Simulation summary

tetragonal Ru2NbTa (space group P4mm), at a pressure of 8 GPa; DFT (r2SCAN); volume: 15.4 Å^3/atom
hcp Zr; EAM (force field) (remark: without LO-TO splitting); highest Γ-point phonon frequency: 169 cm⁻¹